When the (01-12) surface of AlVO3 [R-3] is calculated with r²SCAN, the ionisation energy is 4.3 eV.

We ran GGA-PBEsol on Sc$_{2}$Au [Pnma, orthorhombic] and found that its E$_{form}$ is -0.7 eV/atom.

When Ca$_{7}$PbTi$_{8}$O$_{24}$ [I$\bar{4}$m2, tetragonal] is calculated with HSE, the net magnetization is 0.0 Bohr magnetons per atom.

We ran r²SCAN on HfCoGe$_{2}$ [P4/nmm, tetragonal] and found that its maximum atomic magnetic moment μ$_{max}$ is 0.90 μB, its J$_{s}$ is 0.00 T, its magnitude of the spin polarization at the Fermi level is 0.00 % and its energy gain of the FM state over the most stable alternative spin configuration is -11 meV per magnetic atom.

We ran r²SCAN on Sc$_{2}$Ni [Fd$\bar{3}$m, cubic] and found that its density ρ is 4.50 g/cc, its energy above the convex hull of competing phases is 16 meV atom⁻¹, its E$_{coh}$ is 4.56 eV/atom and its DOS(E$_{F}$) is 0.83 per eV per atom.

We ran DD-RSH-CAM on calcium ferrite-type magnesium aluminum oxide [Pnma, orthorhombic] and found that its calculated band gap E$_{g}$ is 9.1 eV.

We ran r²SCAN on Mo$_{3}$Zn$_{3}$N [Fd$\bar{3}$m, cubic] and found that its V/N is 13 Å³ per atom.

We ran r²SCAN on Ca$_{2}$Zn$_{15}$Al$_{2}$ [R$\bar{3}$m, rhombohedral] and found that its net magnetization is 0.0 Bohr magnetons per atom.